First-principles data

We ran HSEsol on RhMo in Pmma and found that its atomic volume is 14.0 Å³/atom. When Co3Mn8Nb in P3m1 is calculated with r2SCAN (remark: doubtful), the atomic volume is 13.3 Å³/atom. We ran HSE06 on B20 AlPt (uniaxially strained by +1.5% along [110]) and found that its atomic volume is 14.5 Å³/atom. When GaIn7Se5S3 in P3m1 (at a pressure of 1.5 GPa) is calculated with PBEsol+D3(BJ), the atomic volume is 25.4 Å³/atom. When Al4P3As in R3m is calculated with PET-OMat-S+D3(BJ) (machine-learned potential), the atomic volume is 20.9 Å³/atom. We ran MACE-MPA-0 (machine-learned potential) on FeBi3O7 in C2221 (remark: not the ground state) and found that its atomic volume is 14.3 Å³/atom. We ran r2SCAN on TaW3Cu2 in Cmmm (-3% uniaxial strain along [010]) and found that its atomic volume is 14.8 Å³/atom. When WCo2Pt in I4/mmm (at 5 GPa) is calculated with PBEsol, the atomic volume is 12.4 Å³/atom. We ran r2SCAN on PbZn2O3 in Immm (at 5 GPa) and found that its atomic volume is 12.2 Å³/atom. When C7H8S in P21 (+2.4% biaxial strain in the (010) plane) is calculated with rVV10, the atomic volume is 10.3 Å³/atom. When NpSi3 in P4/mmm (biaxially strained by +2.4% in the (001) plane) is calculated with PET-OMat-S (machine-learned potential), the atomic volume is 16.6 Å³/atom. We ran MACE-MPA-0 (machine-learned potential) on NaO2I in C2/c and found that its atomic volume is 18.4 Å³/atom. When NiMnPd6S8 in P2/m is calculated with PET-OMat-S (machine-learned potential), the atomic volume is 17.4 Å³/atom. We ran PBEsol on Zr8Nb in I4/mmm and found that its atomic volume is 21.4 Å³/atom. We ran r²SCAN+D3(BJ) on Sc2H2FBr3 in P3m1 and found that its atomic volume is 16.8 Å³/atom. We ran rev-vdW-DF2 on GaHgBr4 in P-1 (biaxially strained by +1.5% in the (001) plane) and found that its atomic volume is 31.9 Å³/atom. We ran r2SCAN on Al5Ni4Ti in P4/mmm (biaxially strained by +1% in the (001) plane) and found that its atomic volume is 12.7 Å³/atom. We ran PBEsol on WNi2Si3 in Pmc21 (+0.75% biaxial strain in the (100) plane) and found that its atomic volume is 12.8 Å³/atom. When Al6AuNiPt2 in P3m1 is calculated with MACE-MPA-0 (machine-learned potential), the atomic volume is 15.9 Å³/atom. When Pb2NiCoZr2 in P-4m2 is calculated with WC, the atomic volume is 19.6 Å³/atom. When FeLaCN in P4/nmm (at a pressure of 15 GPa) is calculated with OFR2, the atomic volume is 11.3 Å³/atom. We ran rev-vdW-DF2 on N2S3O2 in C2/c and found that its atomic volume is 16.8 Å³/atom. We ran LDA on PtCoMnNb in Pmmm and found that its atomic volume is 12.8 Å³/atom. When Sc3Ir2Cd3 in P-62m is calculated with r²SCAN+SOC, the atomic volume is 19.4 Å³/atom.